DFT results

formula & symmetry & experimental value & theory & result \\
\hline
Cu2SO4 & Fddd & formation enthalpy -748 kJ/mol, or -1.11 eV/atom (298.15 K) & r2SCAN+rVV10 & formation energy -1.00 eV/atom \\
B4 Dy1 Ni4 & P4$_2$/n & - & DFT (PBE) & formation energy -0.42 eV/atom \\
KCrO2 & R3m & - & DFT (r2SCAN) & net magnetic moment 0.00 μB/atom \\
rubidium vanadium molybdenum chloride (RbVMoCl$_{6}$) & P1, triclinic & - & r2SCAN+U+rVV10 & volume 28.4 Å³/atom \\